- (10-10) w-aluminium nitride surface, 13.5 Å film: PBEsol E_surf 2.33 J/m2
- (11-20) trigonal Cu-Ga-Al compound Cu2GaAl2 surface [P3m1], 6.2 Å film: PBEsol E_surf 1.05 J/m2
- (1 0 0) tetragonal Ag-Cu-Sn compound AgCuSn surface [I4/mmm], 6.2 Å film: PET-OMat-S (machine-learned potential) (remark: doubtful: the cells may differ in a second way, such as a distortion that only some of them made, so their differences needn't come from the stated change) E_surf 0.72 J/m2
- (1 0 0) tetragonal LaBC surface [I4mm], 8.0 Å film: LDA+SOC E_surf 0.55 J/m2
- monoclinic MoP4 (molybdenum tetraphosphide) [C2/c], (0 0 1) facet, 10.8 Å film: LDA (remark: doubtful: it includes the strain energy of another functional's geometry) E_surf 1.27 J/m2
- (0001) hexagonal Sc-Cd compound Sc3Cd surface [P6_3/mmc], 13.0 Å film: PET-OMat-S (machine-learned potential) E_surf 1.10 J/m2
- (1 1 0) anatase-type zirconium(IV) oxide surface, 7.1 Å film: LDA E_surf 1.91 J/m2 [observed: ZrO2 (monoclinic, P21/c): mean surface energy = 2.9 J/m² (surface enthalpy, hydrated surface, averaged over facets, calorimetry on nanoparticles)]
- Y3Ru [Pnma], (010) surface, 4.5 Å film: PET-OMat-S (machine-learned potential) E_surf 0.84 J/m2
- titanium(IV) oxide(B), (1 0 0) facet, 11.6 Å film: SevenNet-0 (machine-learned potential) (remark: doubtful: the cell's symmetry or starting geometry may have kept it from a lower structure) E_surf 1.22 J/m2 [observed: TiO2 (rutile, P42/mnm): mean surface energy = 2.2 J/m² (anhydrous surface)]
- AlTaO4 [C2/m], (110) surface, 7.2 Å film: SevenNet-0 (machine-learned potential) E_surf 0.70 J/m2
- (11-20) 6R-calcium disilicide surface, 9.7 Å film: r²SCAN (remark: doubtful: it includes the strain energy of another functional's geometry) E_surf 1.01 J/m2
- (11-20) rhombohedral ordered InP0.5As0.5 surface [R3m], 8.6 Å film: MACE-MPA-0+D3(BJ) (machine-learned potential) E_surf 0.69 J/m2
- Sc2AlN3 [Immm], (001) surface, 9.2 Å film: PBE E_surf 2.53 J/m2
- β-FeB [Pnma], (001) surface, 7.9 Å film: PBEsol E_surf 3.29 J/m2
- (11-20) trigonal Hg3S2Te surface [P3m1], 4.4 Å film: PET-MAD-S 1.6 (machine-learned potential) E_surf 0.14 J/m2
- tetragonal titanium niobium nitride (Ti2NbN3) [I4/mmm], (0 0 1) facet, 12.8 Å film: rVV10 (remark: doubtful: it includes the strain energy of another functional's geometry) E_surf 1.64 J/m2
- (0 1 0) orthorhombic indium(II) sulfide surface, 10.7 Å film: PW91 (remark: doubtful: it includes the strain energy of another functional's geometry) E_surf 0.62 J/m2
- (0 1 0) orthorhombic ordered Zr0.5Ti0.5Si surface [Pmc2_1], 15.5 Å film: PBE E_surf 2.28 J/m2
- (0 1 0) monoclinic ordered NiGe0.5Si0.5 surface [P2_1/m], 5.1 Å film: PBE E_surf 1.55 J/m2
- (1 0 0) ε-Au3In surface, 9.4 Å film: PBE (remark: doubtful: it includes the strain energy of another functional's geometry) E_surf 0.52 J/m2
- (0 0 1) orthorhombic Au-Cu-Sn compound AuCuSn2 surface [Pnnm], 8.6 Å film: MACE-MPA-0 (machine-learned potential) E_surf 0.62 J/m2
- stishovite (SiO2) [P42/mnm], (110) surface, 11.9 Å film: BKS (force field) E_surf 2.92 J/m2 [observed: SiO2 (amorphous): mean surface energy = 0.26 J/m² (siloxane (Si-O-Si) surface)]
- (11-20) trigonal ordered Mg0.25Cd0.5Zn0.25S surface [P3m1], 4.0 Å film: PBEsol E_surf 0.38 J/m2
- orthorhombic thallium tantalum sulfide (TlTaS3) [Pnma], (0 1 0) facet, 5.3 Å film: PBE E_surf 0.29 J/m2